DFT results

cubic HfCu4Pt (F-43m); SevenNet-l3i5 (machine-learned potential); bulk elastic modulus 156 GPa
YAlH6 (R-3m); PET-MAD-S 1.6 (machine-learned potential); bulk elastic modulus 60 GPa
rhombohedral Cu3TaS3Se (R3m); PET-MAD-S 1.6 (machine-learned potential); bulk elastic modulus 39 GPa
orthorhombic CaLaSi2 (Pmc21); MACE-MPA-0 (machine-learned potential); bulk elastic modulus 63 GPa
rhombohedral La2PdZnO6 (R-3); MACE-MPA-0+D3(BJ) (machine-learned potential); bulk elastic modulus 156 GPa
cubic La6Al2CO (Fm-3m); DFT (LDA); bulk elastic modulus 72 GPa
orthorhombic TiNb5 (Cmmm); hybrid DFT (HSE06); bulk elastic modulus 169 GPa
orthorhombic Ti2NbSb (Ama2); SevenNet-0 (machine-learned potential); bulk elastic modulus 136 GPa
rhombohedral CsIrTe2 (R-3m); DFT (PBEsol); bulk elastic modulus 50 GPa
rhombohedral Mg2ZnCu3 (R-3m); DFT (PBEsol); bulk elastic modulus 99 GPa
trigonal Pb2In2STe4 (P-3m1); rVV10; bulk elastic modulus 35 GPa
tetragonal Mg2BC2 (I4/mmm); DFT (r2SCAN); bulk elastic modulus 112 GPa